Computed values

CsCuS2 (Cmcm), element: Cu by harmonic phonons in HSE06 (as a correction to r2SCAN's) -> wavenumber of the lowest-lying q = 0 optical phonon at the HSE06 level (negative for an unstable mode) 6 cm⁻¹, HSE06 hybrid-functional frequency of the top Gamma-point mode excluding the LO shift 407 cm⁻¹, HSE06 frequency of the lowest cell-doubling zone-boundary mode (imaginary modes shown as negative) -12 cm⁻¹, frequency of the most unstable phonon mode in HSE06 (negative, or 0 if all modes are stable) -12 cm⁻¹, maximum phonon frequency (HSE06) 414 cm⁻¹
IrB (F-43m) by HSEsol -> ΔH_f 0.1 eV atom⁻¹
CsLiBe2I3Cl3 (P1) by r2SCAN+rVV10 -> atomic volume 30 Å³ per atom
Sr2TiTaO6 (Fm-3m) by r2SCAN+rVV10, from the Fermi surface -> ⟨ħω_p⟩ 3.58 eV
zinc orthosilicate-II by r2SCAN -> mass per unit volume 4.67 g/cm3, energy relative to competing phases 16 meV atom⁻¹, cohesive energy 4.96 eV atom⁻¹ [experiment: Zn2SiO4 (willemite, R-3): density 3.9 g/cm³]
LuNi7O12 (310) surface (Im-3) by r2SCAN -> specific surface energy 1.7 J/m2
HP3-silicon(IV) sulfide, temperature: 300 by r2SCAN -> phonon thermal conductivity κ_ph in the direction where it is highest, from the Boltzmann equation with r2SCAN at room temperature 16.58 W/(m·K), κ_L (avg., isotopically pure, 300 K, r2SCAN-BTE) 14.77 W/(m·K), τ_4ph⁻¹/τ_tot⁻¹ for heat-carrying modes (r2SCAN-BTE, T = 300 K) 10.0 %, phonon mean free path at 50% cumulative lattice thermal conductivity at room temperature (BTE, r2SCAN) 46.2 nm, r2SCAN-BTE κ_l ∥ a at room temperature 13.46 W/(m·K), r2SCAN lattice thermal conductivity κ_L in the b direction at room temperature from the phonon Boltzmann equation 13.46 W/(m·K)
SmPaO4 (P4/mmm) by HSE06 (remark: 4f moments left out) -> net magnetic moment μ 0.0 μB per atom
CsKAl2O4 (Pca2_1) by r2SCAN -> ΔH_f -2.8 eV atom⁻¹
lithium metagallate (LiGaO2) (Cm) by HSE06 -> ΔH_f -2.1 eV atom⁻¹
ScAl20N19 (P3m1) by r2SCAN -> difference in reflectivity between polarization directions at a wavelength of 555 nm 13 points
Tl2SiS4 (P-1) by r2SCAN+rVV10 -> G-modulus 7 GPa, Young's modulus E 20 GPa
MgCd3Si4P8 (P1) by HSEsol -> atomic volume 21 Å³ per atom
CaMnSb3 (111) surface (Pbcm) by r2SCAN -> work function Φ 4.6 eV
cristobalite-type boron orthophosphate (I-4) by r2SCAN -> mass per unit volume 2.79 g/cm3, energy relative to competing phases -180 meV atom⁻¹, cohesive energy 5.94 eV atom⁻¹ [experiment: density 2.802 g/cm³ (high-cristobalite type, X-ray density)]
PbPt3O7 (R-3) by r2SCAN -> mass per unit volume 8.97 g/cm3, energy relative to competing phases 49 meV atom⁻¹, cohesive energy 4.34 eV atom⁻¹